2H-WSe2:Nb (P63/mmc, [Nb] = 5.0×10²⁰ cm⁻³, 3.12% of W sites), layered bulk, periodic dopants (q = 0), undoped r2SCAN+rVV10 cell, w/o SOC by TASK on r²SCAN+rVV10 geometries (remark: the same calculation in HSE06 missed its lab check) → calculated shift in band-gap energy when the undoped host is given as many holes, balanced by a uniform negative background charge 0.003 eV
Rh growth on Rh(211) by thermal ALD, half-cycle A: Rh(CH2CHCH2)3, half-cycle B: H2, doses: 10 Pa for 2 s then 100 Pa for 10 s, with 5 s purges by a mean-field microkinetic model on optB88-vdW//rev-vdW-DF2 (worse than guessing on published processes) (remark: this model missed its lab check; every site acts as a step edge in the model; the precursor already loosens a ligand as it lands; the model has no sink for the precursor's carbon, so any that stays limits growth; self-limited growth, with solid C favoured) → net Rh deposition per ALD cycle at 200 °C 1.7 atoms/nm²
bare (100) face of TiN vs. amorphous SiO2 with 4.1 OH per nm², initial uptake of WF6 after the inhibitor bis(dimethylamino)dimethylsilane (100 Pa; a layer with a one-molecule gap in each cell wherever it stays), precursor pressure of 10 Pa by transition-state theory on rev-vdW-DF2//r²SCAN+rVV10 (no better than guessing on published processes) (remark: this method missed its lab check on sticking probabilities; first steps on ideal surfaces, not a film's selectivity; one patch of a glass that a learned potential made; the slab has a lower form; this approach missed its lab check on selectivity) → log10 of the uptake rate on TiN(100) over that on SiO2 at 250 °C 12.5
an N dangling bond (backed by two Si) with S in place of the N near the interface of nitrided SiO2 on Si(001), 2.0 Å into the amorphous SiO2 from interface 2 by r2SCAN (remark: one site in one model; shallow levels aren't counted) → charge state stable for all Fermi levels in the Si band gap 0.00 e
Ru in P63/mmc, Zn on Ru's site at the I2 stacking fault on (0001) by r2SCAN (remark: not checked against measurements; the reference site may not be converged) → ΔE_seg (site adjacent to the fault plane, nearest position, negative = segregation favored) -0.462 eV
polar orthorhombic (Pca21) Hf0.5Zr0.5O2, (001) film at 0% biaxial strain, one quasi-random Hf16Zr16O64 cell, single domain, axis 1 the long one and 3 along the polarization as counted from fluorite by PBEsol (remark: not checked against measurements) → elastic constant C44 87 GPa, elastic constant C55 89 GPa, elastic constant C66 128 GPa
the gas-phase ion-pair formation e⁻ + GaMe(vinyl) → Ga(vinyl)⁺ + CH3⁻ + e⁻ by CCSD(T)//ωB97X-D3(BJ) (remark: not checked against measurements) → 0 K thermochemical limit for the reaction 9.27 eV
LiTaO3 in R3c, LiNbO3 structure, strained along the (0001) normal, in-plane lattice vectors fixed by r2SCAN (remark: past the first instability in r2SCAN) → length of the most stretched Ta–O bond at 18.8% tensile strain 2.396 angstrom, length of the most stretched Ta–O bond at 19.1% tensile strain 2.403 angstrom, length of the most stretched Ta–O bond at 19.5% tensile strain 2.412 angstrom, length of the most stretched Ta–O bond at 21% tensile strain 2.450 angstrom